Crystal  Space group  System  Functional  Remark  Result
RhAl  #221  substitutional ruthenium impurity at the aluminum site  optB86b-vdW on r2SCAN geometries  not checked against measurements  solution energy of Ru relative to bulk Ru and bulk Al 3.65 eV
Au  #225  substitutional iridium dopant  r²SCAN  not checked against measurements  dissolution energy of Ir, referenced to bulk Ir 1.28 eV